Relaxed structures from a DFT study of these cases:
- Sn on Ga's site with added H near the interface of amorphous SiO2 on β-Ga2O3(-201)
- Sn on Ga's site near the interface of amorphous SiO2 on β-Ga2O3(-201)

They can include metastable forms and reference structures, such as a clean host or a free molecule. Learned potentials proposed many of the starting structures, and made any amorphous part.

A periodic cell (Ga59HO156Si33Sn, charge +1, net moment 1 μB), relaxed in HSE06:
250
Lattice="10.5862 0 0 0.3246 10.5813 0 0 0 27.0751" pbc="T T T"
Ga 4.101 6.828 0.288
Ga 7.993 0.595 0.35
Ga 10.256 2.898 0.644
Ga 1.752 4.764 0.681
O 9.771 1.12 0.834
O 3.502 5.168 0.836
O 5.815 7.177 0.903
O 8.044 9.403 0.89
O 8.972 6.546 1.047
O 1.418 3.032 1.113
O 2.064 0.326 1.202
Ga 6.374 8.84 1.302
O 10.765 8.886 1.259
O 6.938 1.64 1.393
O 3.034 7.996 1.371
O 4.109 2.383 1.475
O 6.286 4.481 1.461
O 5.134 10.11 1.52
O 9.063 3.867 1.574
O 0.829 5.975 1.689
Ga 4.549 4.091 2.203
Ga 0.142 0.083 2.264
Ga 5.314 1.216 2.314
Ga 7.433 3.234 2.28
Ga 6.57 6.109 2.327
Ga 9.028 8.461 2.259
Ga 2.467 2.098 2.394
Ga 1.478 7.549 2.408
Ga 3.515 9.612 2.394
Ga 9.682 5.466 2.528
O 7.191 8.01 2.964
O 0.776 1.525 3.301
O 1.698 9.312 3.319
O 9.518 10.056 3.25
O 3.466 0.744 3.445
O 5.778 2.875 3.442
O 2.967 3.682 3.392
O 7.947 5.332 3.446
O 5.066 5.684 3.381
O 10.027 7.288 3.408
O 6.354 0.113 3.631
O 8.521 2.282 3.647
O 10.699 4.383 3.738
O 4.518 8.546 3.667
O 2.302 6.542 3.787
Ga 8.026 0.608 4.147
Ga 10.217 2.681 4.187
Ga 1.828 4.822 4.212
Ga 4.029 6.879 4.241
Ga 6.177 9.055 4.226
Ga 5.592 3.071 5.244
Ga 1.537 9.41 5.207
Ga 3.395 0.932 5.281
Ga 7.776 5.203 5.278
Ga 9.935 7.306 5.266
O 3.204 9.838 5.837
O 5.075 1.404 5.854
O 7.275 3.54 5.862
O 9.451 5.649 5.9
O 1.017 7.767 5.855
O 0.059 0.017 6.025
O 7.894 0.702 6.032
O 6.594 6.389 6.034
O 8.741 8.487 6.009
O 2.246 2.124 6.088
O 10.086 2.791 6.065
O 4.439 4.241 6.074
O 1.665 4.908 6.085
O 3.847 7.024 6.09
O 6.019 9.15 6.056
Ga 9.397 10.03 7.019
Ga 6.089 0.349 7.068
Ga 0.685 1.546 7.082
Ga 8.301 2.438 7.061
Ga 2.879 3.667 7.08
Ga 10.502 4.533 7.086
Ga 5.047 5.78 7.069
Ga 2.072 6.664 7.062
Ga 7.203 7.907 7.069
Ga 4.224 8.793 7.085
O 7.616 9.671 8.036
O 9.49 1.204 8.101
O 6.751 1.864 8.134
O 8.948 3.944 8.141
O 3.254 5.411 8.088
O 0.527 6.073 8.134
O 5.444 7.543 8.065
O 2.676 8.193 8.098
O 4.85 10.347 8.084
O 1.081 3.308 8.15
O 1.692 0.484 8.342
O 6.084 4.717 8.32
O 8.221 6.828 8.349
O 10.396 8.955 8.283
O 3.893 2.624 8.358
Ga 9.933 7.274 8.815
Ga 3.378 0.95 8.92
Ga 5.577 3.055 8.912
Ga 7.773 5.121 8.872
Ga 1.512 9.381 8.86
Ga 3.077 5.524 9.928
Ga 5.224 7.641 9.899
Ga 7.421 9.861 9.858
Ga 9.344 1.343 9.957
Ga 0.929 3.414 10.015
O 4.777 5.944 10.416
O 6.922 8.171 10.402
O 9.111 10.253 10.447
O 0.426 1.755 10.59
O 2.597 3.888 10.596
O 4.13 8.885 10.614
O 5.92 0.385 10.674
O 9.797 7.318 10.714
O 1.299 9.418 10.705
O 3.217 1.169 10.768
O 5.506 3.204 10.807
O 7.646 5.172 10.768
O 2.003 6.769 10.764
O 8.212 2.422 10.993
O 10.349 4.552 10.972
Ga 10.237 9.236 11.631
Ga 6.541 1.821 11.741
Ga 0.512 6.152 11.71
Sn 7.943 7.038 11.673
Ga 4.641 10.377 11.746
Ga 5.671 4.891 11.761
Ga 2.687 8.348 11.766
Ga 1.466 0.725 11.915
Ga 3.568 2.793 11.938
Ga 8.762 3.989 11.964
O 6.218 6.495 12.513
O 8.668 8.717 12.589
O 2.945 10.027 12.629
O 10.371 0.18 12.694
O 4.88 1.522 12.78
O 4.188 4.38 12.827
O 0.642 7.85 12.847
H 8.024 9.395 12.849
O 1.986 2.298 12.915
O 1.451 5.152 13.014
O 8.977 5.878 13.011
O 3.69 7.309 13.003
O 5.67 9.465 13.144
O 7.412 0.813 13.188
O 7.008 3.745 13.156
O 9.707 2.971 13.335
Ga 9.148 1.22 13.509
Ga 3.135 5.71 13.579
Ga 0.861 3.524 13.692
Ga 5.517 7.724 13.793
Ga 5.716 0.424 14.136
Si 8.432 6.453 14.537
O 7.3 7.539 14.495
Si 0.526 7.861 14.483
Si 7.011 3.843 14.81
O 1.654 6.849 15.045
O 0.848 9.367 14.962
O 9.769 7.199 15.102
O 7.97 5.066 15.265
O 0.772 4.157 15.409
O 4.745 7.323 15.399
O 9.333 0.554 15.493
O 7.58 2.441 15.456
O 5.524 3.996 15.47
O 3.158 5.157 15.616
Si 1.513 5.473 15.919
Si 0.546 10.475 16.078
O 1.227 1.148 16.269
Si 8.121 1.274 16.421
O 3.286 2.802 16.412
Si 4.207 4.124 16.388
Si 4.826 8.063 16.779
O 3.898 9.418 16.858
O 6.954 0.305 16.952
O 6.364 8.492 17.138
Si 2.169 2.032 17.295
O 0.949 5.896 17.341
O 0.429 9.662 17.44
O 8.968 1.772 17.67
O 4.508 4.612 17.901
O 4.244 7.172 18.017
Si 6.759 9.754 18.047
O 3.071 1.1 18.226
O 8.057 4.125 18.192
O 1.318 2.968 18.304
Si 3.812 10.143 18.313
Si 10.768 6.266 18.72
O 9.148 6.393 18.679
Si 4.877 5.929 18.815
O 6.478 6.144 18.812
O 5.367 10.127 18.842
Si 8.473 2.728 18.872
Si 0.959 9.245 18.924
Si 7.894 5.458 19.101
O 2.542 9.504 19.118
O 7.978 9.464 19.068
O 0.743 7.681 19.197
O 7.131 2.122 19.542
Si 0.655 3.469 19.713
O 0.576 5.08 19.724
O 9.749 2.851 19.838
O 10.521 10.089 19.855
O 4.308 5.882 20.323
Si 8.989 9.755 20.312
O 7.901 4.968 20.637
O 1.442 3.066 21.034
Si 6.951 1.531 21.055
O 8.082 0.401 21.156
O 5.486 0.894 21.262
O 9.122 8.506 21.325
O 3.331 10.275 21.716
Si 4.401 5.582 21.935
Si 7.304 4.344 22.016
O 7.338 2.727 22.056
Si 4.146 0.81 22.166
O 3.546 2.287 22.194
O 5.742 4.712 22.152
Si 2.349 3.334 22.34
O 3.043 4.79 22.342
O 0.908 8.772 22.532
Si 9.853 8.62 22.777
Si 2.179 9.77 22.81
O 4.531 6.87 22.908
O 8.271 4.904 23.167
O 1.201 0.578 23.274
O 9.301 9.967 23.499
O 9.355 7.309 23.581
O 4.583 0.488 23.683
O 1.458 3.09 23.695
O 3.077 9.186 24.011
Si 8.279 6.205 24.127
O 6.749 6.647 24.227
Si 0.923 1.71 24.367
Si 5.234 7.168 24.373
Si 4.414 9.882 24.641
O 9.932 1.584 24.71
O 5.529 8.746 24.666
Si 9.003 0.231 24.875
O 7.684 0.72 25.632
O 8.708 5.787 25.608
O 4.3 6.647 25.566
O 1.668 1.415 25.789
O 9.921 9.704 25.919
O 4.077 10.468 26.111
O 0.226 7.226 26.3
O 1.798 9.366 26.313
Si 2.252 0.161 26.647
O 10.704 4.633 26.709
Si 0.368 8.775 26.685
Si 9.783 6.037 26.761

A periodic cell (Ga59HO156Si33Sn), relaxed in HSE06:
250
Lattice="10.5862 0 0 0.3246 10.5813 0 0 0 27.0751" pbc="T T T"
Ga 4.104 6.835 0.294
Ga 7.994 0.599 0.358
Ga 10.259 2.902 0.655
Ga 1.756 4.769 0.687
O 9.774 1.123 0.832
O 3.506 5.171 0.83
O 5.819 7.183 0.902
O 8.044 9.406 0.89
O 8.971 6.551 1.049
O 1.425 3.032 1.106
O 2.067 0.326 1.198
Ga 6.375 8.846 1.316
O 10.767 8.889 1.259
O 6.936 1.649 1.388
O 3.034 8.003 1.368
O 4.112 2.387 1.474
O 6.289 4.485 1.458
O 5.133 10.116 1.517
O 9.061 3.877 1.569
O 0.826 5.987 1.677
Ga 4.554 4.094 2.208
Ga 0.146 0.084 2.268
Ga 5.315 1.221 2.321
Ga 7.434 3.239 2.287
Ga 6.575 6.111 2.326
Ga 9.031 8.464 2.262
Ga 2.471 2.102 2.397
Ga 1.482 7.552 2.416
Ga 3.518 9.616 2.403
Ga 9.684 5.473 2.536
O 7.196 8.01 2.963
O 9.52 10.059 3.245
O 0.779 1.532 3.293
O 1.701 9.316 3.317
O 3.469 0.749 3.445
O 5.779 2.879 3.442
O 2.968 3.689 3.384
O 7.947 5.333 3.445
O 5.068 5.688 3.373
O 10.031 7.292 3.408
O 6.364 0.106 3.615
O 8.532 2.278 3.632
O 10.712 4.38 3.721
O 4.532 8.541 3.656
O 2.314 6.536 3.775
Ga 8.031 0.609 4.153
Ga 10.221 2.684 4.193
Ga 1.834 4.823 4.225
Ga 6.185 9.056 4.236
Ga 4.036 6.879 4.251
Ga 1.533 9.418 5.215
Ga 3.394 0.937 5.29
Ga 5.591 3.078 5.252
Ga 7.773 5.215 5.285
Ga 9.931 7.317 5.273
O 5.082 1.402 5.835
O 7.281 3.543 5.842
O 1.022 7.766 5.837
O 3.209 9.834 5.819
O 9.458 5.65 5.88
O 0.05 0.029 6.008
O 7.892 0.71 6.025
O 6.587 6.4 6.026
O 8.731 8.5 5.994
O 2.244 2.135 6.078
O 10.087 2.803 6.06
O 4.433 4.251 6.066
O 1.665 4.915 6.087
O 3.847 7.026 6.09
O 6.019 9.154 6.054
Ga 9.389 10.042 7.027
Ga 6.085 0.359 7.077
Ga 0.679 1.556 7.086
Ga 8.296 2.451 7.066
Ga 2.882 3.669 7.097
Ga 10.499 4.545 7.095
Ga 5.046 5.782 7.086
Ga 2.068 6.669 7.07
Ga 7.199 7.916 7.078
Ga 4.221 8.796 7.091
O 7.615 9.681 8.034
O 9.487 1.217 8.09
O 6.747 1.877 8.112
O 1.084 3.318 8.146
O 8.941 3.962 8.128
O 3.252 5.417 8.09
O 0.517 6.09 8.125
O 5.442 7.547 8.066
O 2.666 8.204 8.082
O 4.84 10.356 8.059
O 1.694 0.48 8.312
O 3.91 2.617 8.346
O 6.092 4.707 8.31
O 8.228 6.826 8.323
O 10.4 8.952 8.257
Ga 9.925 7.287 8.833
Ga 3.375 0.948 8.924
Ga 7.768 5.133 8.891
Ga 1.506 9.389 8.862
Ga 5.587 3.05 8.95
Ga 3.081 5.533 9.94
Ga 5.229 7.653 9.915
Ga 7.422 9.882 9.872
Ga 9.325 1.373 9.959
Ga 0.935 3.424 10.023
O 4.785 5.949 10.402
O 6.939 8.175 10.375
O 9.13 10.262 10.415
O 5.91 0.42 10.631
O 0.418 1.765 10.568
O 2.609 3.889 10.586
O 4.124 8.906 10.585
O 3.172 1.158 10.743
O 9.783 7.339 10.719
O 1.291 9.413 10.695
O 5.521 3.221 10.817
O 7.652 5.21 10.771
O 1.994 6.779 10.75
O 10.35 4.575 10.948
O 8.189 2.46 10.951
Ga 10.232 9.264 11.645
Ga 0.501 6.173 11.707
Sn 7.929 7.083 11.712
Ga 2.696 8.372 11.75
Ga 6.528 1.779 11.834
Ga 5.677 4.893 11.771
Ga 4.67 10.393 11.773
Ga 1.485 0.741 11.897
Ga 3.586 2.79 11.941
Ga 8.752 3.999 11.938
O 6.193 6.519 12.496
O 8.645 8.78 12.587
O 2.941 10.035 12.625
O 10.408 0.195 12.689
O 4.817 1.539 12.726
O 4.181 4.403 12.827
O 0.617 7.855 12.849
O 1.979 2.318 12.897
H 8.024 9.493 12.855
O 1.444 5.168 13.005
O 8.978 5.893 13.009
O 3.667 7.327 12.99
O 7.461 0.807 13.139
O 5.658 9.478 13.115
O 7.001 3.765 13.155
O 9.711 3 13.305
Ga 9.145 1.241 13.442
Ga 3.13 5.728 13.563
Ga 0.857 3.538 13.675
Ga 5.51 7.775 13.772
Ga 5.242 0.41 14.482
Si 8.431 6.444 14.541
O 7.296 7.521 14.481
Si 0.518 7.858 14.484
Si 7.012 3.832 14.809
O 1.651 6.847 15.042
O 0.854 9.357 14.97
O 9.767 7.192 15.115
O 7.979 5.055 15.268
O 0.779 4.157 15.402
O 4.739 7.338 15.38
O 9.337 0.541 15.491
O 7.588 2.447 15.466
O 5.528 4.007 15.476
O 3.164 5.166 15.634
Si 1.519 5.47 15.913
Si 0.536 10.476 16.07
O 1.225 1.144 16.267
Si 8.124 1.26 16.401
O 3.274 2.811 16.417
Si 4.21 4.12 16.386
Si 4.81 8.056 16.771
O 3.847 9.381 16.888
O 7.001 0.292 17.013
O 6.342 8.486 17.149
Si 2.165 2.027 17.287
O 0.946 5.889 17.338
O 0.431 9.669 17.444
O 8.982 1.785 17.647
O 4.521 4.587 17.91
O 4.238 7.143 18.005
Si 6.749 9.746 18.055
O 3.06 1.095 18.228
O 8.05 4.125 18.202
O 1.315 2.962 18.305
Si 3.795 10.137 18.322
Si 10.769 6.264 18.712
O 9.148 6.392 18.683
Si 4.879 5.913 18.808
O 6.479 6.143 18.826
O 5.351 10.124 18.847
Si 8.478 2.719 18.852
Si 0.95 9.245 18.923
Si 7.895 5.458 19.106
O 7.94 9.419 19.108
O 0.743 7.678 19.194
O 2.527 9.515 19.151
O 7.143 2.11 19.54
Si 0.65 3.467 19.705
O 0.574 5.079 19.723
O 9.745 2.85 19.835
O 10.499 10.072 19.859
O 4.311 5.871 20.323
Si 8.971 9.733 20.32
O 7.907 4.979 20.649
O 1.432 3.07 21.034
Si 6.96 1.526 21.05
O 8.076 0.385 21.17
O 5.489 0.899 21.265
O 9.117 8.491 21.343
O 3.336 10.271 21.719
Si 4.405 5.576 21.931
Si 7.309 4.341 22.016
O 7.346 2.725 22.053
Si 4.148 0.812 22.161
O 3.541 2.286 22.182
O 5.745 4.704 22.159
Si 2.345 3.334 22.333
O 3.046 4.788 22.345
O 0.91 8.767 22.539
Si 9.855 8.614 22.786
Si 2.181 9.768 22.807
O 4.537 6.864 22.906
O 8.271 4.897 23.177
O 1.201 0.577 23.268
O 9.305 9.962 23.509
O 9.361 7.303 23.596
O 4.575 0.499 23.685
O 1.462 3.087 23.694
O 3.078 9.185 24.011
Si 8.282 6.199 24.136
O 6.753 6.646 24.233
Si 0.928 1.707 24.365
Si 5.237 7.171 24.37
O 5.536 8.752 24.643
Si 4.415 9.883 24.635
O 9.937 1.582 24.709
Si 9.007 0.231 24.88
O 7.688 0.724 25.635
O 8.708 5.781 25.618
O 4.304 6.663 25.568
O 1.679 1.408 25.781
O 9.925 9.707 25.925
O 4.082 10.458 26.11
O 0.222 7.228 26.297
O 1.8 9.363 26.309
Si 2.257 0.155 26.647
O 10.709 4.635 26.709
Si 0.37 8.775 26.688
Si 9.786 6.037 26.77

A periodic cell (Ga59HO156Si33Sn), relaxed in HSE06:
250
Lattice="10.5862 0 0 0.3246 10.5813 0 0 0 27.0751" pbc="T T T"
Ga 4.116 6.848 0.299
Ga 8.008 0.604 0.358
Ga 10.276 2.904 0.652
Ga 1.768 4.777 0.68
O 9.79 1.124 0.826
O 3.52 5.18 0.822
O 5.836 7.192 0.901
O 8.059 9.412 0.894
O 8.976 6.543 1.042
O 1.445 3.037 1.092
O 2.078 0.326 1.196
Ga 6.39 8.854 1.322
O 10.773 8.888 1.258
O 6.953 1.657 1.386
O 3.05 8.014 1.373
O 4.131 2.394 1.468
O 6.306 4.491 1.453
O 5.15 10.126 1.516
O 9.08 3.877 1.57
O 0.843 5.996 1.674
Ga 4.571 4.103 2.2
Ga 0.166 0.09 2.266
Ga 5.333 1.229 2.321
Ga 7.451 3.245 2.287
Ga 6.595 6.117 2.321
Ga 9.045 8.48 2.272
Ga 2.49 2.111 2.388
Ga 1.494 7.562 2.415
Ga 3.537 9.624 2.405
Ga 9.7 5.481 2.53
O 7.214 8.019 2.967
O 9.54 10.072 3.248
O 0.798 1.545 3.283
O 1.718 9.329 3.317
O 3.49 0.759 3.44
O 5.798 2.886 3.44
O 2.986 3.699 3.372
O 7.965 5.341 3.441
O 5.085 5.699 3.365
O 10.049 7.302 3.405
O 6.386 0.114 3.616
O 8.548 2.285 3.632
O 0.146 4.391 3.711
O 4.555 8.553 3.659
O 2.335 6.55 3.771
Ga 8.05 0.619 4.161
Ga 10.239 2.696 4.182
Ga 1.855 4.835 4.21
Ga 4.057 6.89 4.248
Ga 6.207 9.066 4.243
Ga 1.558 9.436 5.217
Ga 3.429 0.945 5.284
Ga 5.621 3.087 5.25
Ga 7.797 5.233 5.284
Ga 9.957 7.336 5.273
O 5.112 1.413 5.839
O 7.309 3.559 5.84
O 1.051 7.782 5.834
O 3.237 9.846 5.82
O 9.487 5.665 5.867
O 0.068 0.045 5.999
O 7.915 0.725 6.031
O 10.115 2.819 6.048
O 6.612 6.422 6.022
O 8.764 8.519 6.005
O 2.278 2.14 6.074
O 4.467 4.27 6.053
O 1.701 4.924 6.07
O 3.873 7.045 6.089
O 6.049 9.17 6.063
Ga 9.418 10.06 7.044
Ga 6.121 0.372 7.089
Ga 0.7 1.568 7.07
Ga 8.321 2.471 7.066
Ga 2.915 3.688 7.074
Ga 10.531 4.556 7.074
Ga 5.082 5.797 7.083
Ga 2.105 6.688 7.062
Ga 7.229 7.937 7.089
Ga 4.247 8.81 7.096
O 9.513 1.242 8.084
O 6.775 1.896 8.119
O 1.121 3.326 8.124
O 8.976 3.981 8.122
O 3.294 5.433 8.077
O 0.564 6.091 8.096
O 5.469 7.565 8.069
O 2.695 8.222 8.098
O 7.649 9.705 8.056
O 4.866 10.372 8.064
O 1.702 0.485 8.299
O 3.942 2.645 8.332
O 6.127 4.721 8.309
O 8.264 6.836 8.302
O 10.443 8.966 8.267
Ga 9.969 7.284 8.801
Ga 3.381 0.98 8.868
Ga 7.804 5.152 8.898
Ga 1.536 9.401 8.902
Ga 5.619 3.068 8.957
Ga 3.148 5.554 9.922
Ga 5.29 7.672 9.923
Ga 7.495 9.899 9.918
Ga 9.343 1.413 9.954
Ga 0.973 3.435 9.99
O 4.845 5.969 10.402
O 6.993 8.19 10.36
O 9.203 10.294 10.41
O 0.45 1.785 10.549
O 2.647 3.91 10.557
O 4.189 8.921 10.634
O 5.976 0.457 10.668
O 3.182 1.156 10.693
O 2.089 6.806 10.746
O 9.888 7.27 10.659
O 5.523 3.243 10.827
O 7.69 5.235 10.772
O 1.362 9.465 10.758
O 8.21 2.499 10.947
O 10.413 4.568 10.937
Ga 0.581 6.178 11.659
Sn 8.04 7.134 11.715
Ga 10.231 9.272 11.706
Ga 4.739 10.471 11.658
Ga 1.512 0.749 11.844
Ga 5.735 4.929 11.779
Ga 2.743 8.391 11.793
Ga 6.541 1.864 11.914
Ga 3.606 2.862 11.902
Ga 8.811 4.029 11.926
O 6.274 6.551 12.488
O 8.75 8.71 12.592
O 10.477 0.211 12.713
O 4.755 1.565 12.718
O 3.071 10.114 12.676
O 4.206 4.46 12.818
O 0.764 7.839 12.84
O 2.02 2.324 12.887
O 1.487 5.173 12.989
O 8.994 5.806 13.008
O 3.745 7.372 13.02
O 6.952 3.735 13.149
O 5.745 9.481 13.141
O 7.439 0.856 13.158
H 6.642 9.87 13.243
O 9.726 2.979 13.287
Ga 9.139 1.205 13.396
Ga 0.864 3.543 13.646
Ga 3.151 5.775 13.579
Ga 5.617 7.712 13.815
Ga 3.907 0.554 14.418
Si 8.464 6.377 14.527
Si 0.549 7.827 14.462
O 7.341 7.474 14.559
Si 6.98 3.79 14.805
O 1.702 6.841 15.048
O 0.843 9.33 14.975
O 9.824 7.103 15.081
O 7.967 4.998 15.255
O 0.786 4.155 15.377
O 4.752 7.317 15.381
O 9.285 0.482 15.496
O 7.533 2.404 15.46
O 5.497 3.961 15.489
O 3.168 5.149 15.667
Si 1.523 5.46 15.912
Si 0.482 10.44 16.073
O 1.163 1.123 16.272
Si 8.049 1.197 16.368
O 3.228 2.789 16.439
Si 4.189 4.085 16.41
Si 4.795 8 16.791
O 6.868 0.249 16.918
O 3.834 9.326 16.902
O 6.318 8.427 17.192
Si 2.112 1.994 17.296
O 0.928 5.873 17.332
O 0.408 9.626 17.445
O 8.873 1.693 17.653
O 4.509 4.522 17.94
O 4.2 7.072 17.995
Si 6.709 9.729 18.04
O 3.008 1.046 18.218
O 8.022 4.088 18.184
O 1.271 2.927 18.316
Si 3.763 10.095 18.331
Si 10.729 6.236 18.696
O 9.108 6.365 18.651
Si 8.416 2.673 18.838
Si 4.853 5.862 18.819
O 6.448 6.103 18.833
Si 0.924 9.207 18.925
O 5.32 10.105 18.85
Si 7.87 5.42 19.091
O 7.933 9.462 19.071
O 0.697 7.644 19.203
O 2.504 9.46 19.157
O 7.073 2.105 19.547
Si 0.588 3.435 19.706
O 0.507 5.045 19.707
O 9.691 2.795 19.813
O 10.489 10.057 19.857
O 4.278 5.847 20.329
Si 8.953 9.739 20.304
O 7.895 4.944 20.636
O 1.363 3.064 21.047
Si 6.929 1.512 21.057
O 8.068 0.393 21.156
O 5.474 0.856 21.284
O 9.08 8.495 21.329
O 3.313 10.243 21.709
Si 4.383 5.554 21.935
Si 7.292 4.324 22.011
Si 4.112 0.796 22.149
O 3.507 2.271 22.112
O 7.317 2.707 22.062
O 5.728 4.691 22.153
Si 2.316 3.317 22.32
O 3.022 4.767 22.346
O 0.882 8.754 22.524
Si 9.826 8.609 22.77
Si 2.157 9.747 22.8
O 4.516 6.844 22.906
O 8.253 4.887 23.168
O 1.184 0.56 23.259
O 9.285 9.955 23.503
O 9.338 7.295 23.577
O 4.504 0.523 23.69
O 1.464 3.065 23.697
O 3.052 9.167 24.006
Si 8.268 6.188 24.128
O 6.739 6.635 24.234
Si 0.924 1.686 24.363
Si 5.229 7.174 24.357
O 5.53 8.762 24.58
Si 4.391 9.874 24.622
O 9.934 1.571 24.709
Si 8.999 0.223 24.876
O 7.685 0.719 25.637
O 8.707 5.77 25.606
O 4.302 6.694 25.571
O 1.685 1.386 25.774
O 9.923 9.7 25.917
O 4.082 10.422 26.112
O 10.801 7.225 26.288
O 1.797 9.35 26.314
Si 2.26 0.138 26.648
O 10.716 4.635 26.704
Si 0.365 8.768 26.687
Si 9.783 6.03 26.76
